Simulation summary

[hybrid DFT (HSE06)] rhombohedral Cr3FeMo2 (#166), -3% strain applied along the [11-20] axis: lowest ω_opt(Γ) (< 0 if imaginary) = 94.47 cm⁻¹
[hybrid DFT (HSE06)] BaZn2AlSn (I4mm): lowest ω_opt(Γ) (< 0 if imaginary) = 56.08 cm⁻¹
[rVV10] rhombohedral GST124 (GeSb2Te4) (#160), [1-100], [0001] shear strain component = +0.75%: lowest ω_opt(Γ) (< 0 if imaginary) = 31.50 cm⁻¹
[PET-OMat-S (machine-learned potential)] orthorhombic CaLaMg4 (#71): lowest ω_opt(Γ) (< 0 if imaginary) = 50.73 cm⁻¹
[PET-OMat-S (machine-learned potential)] rhombohedral MgSe5Sn4 (#166), under biaxial strain of -1% in the (0001) plane: lowest ω_opt(Γ) (< 0 if imaginary) = 32.73 cm⁻¹
[SevenNet-l3i5 (machine-learned potential)] CuAl2-type diiron boride: lowest ω_opt(Γ) (< 0 if imaginary) = -25.91 cm⁻¹
[DFT (r2SCAN)] monoclinic Cu2In2S3Te (#5), [100], [010] shear strain component = +1.2%: lowest ω_opt(Γ) (< 0 if imaginary) = 65.21 cm⁻¹
[DFT (r2SCAN)] rhombohedral Cd3MgTe5Zn (#160): lowest ω_opt(Γ) (< 0 if imaginary) = 22.37 cm⁻¹, lattice thermal conductivity at 300 K, averaged over x, y and z = 4.237 W/mK, lattice thermal conductivity perpendicular to the c axis at 300 K = 4.628 W/mK, isotropic average of the lattice thermal conductivity tensor at 300 K in the absence of isotopic disorder = 4.323 W/mK
[PET-MAD-S 1.6 (machine-learned potential)] rhombohedral GaInPSb (#160), lattice fixed to that of InGaAsSb: lowest ω_opt(Γ) (< 0 if imaginary) = 36.11 cm⁻¹
[DFT (r2SCAN)] cubic Ba4O12PbZr3 (#229), -0.8% strain applied along the [111] axis: lowest ω_opt(Γ) (< 0 if imaginary) = 48.30 cm⁻¹
[DFT (r2SCAN)] Sn2GeSi5 (P3m1): lowest ω_opt(Γ) (< 0 if imaginary) = 49.58 cm⁻¹
[MACE-MPA-0 (machine-learned potential)] tetragonal CPdSc3 (#140): lowest ω_opt(Γ) (< 0 if imaginary) = -61.00 cm⁻¹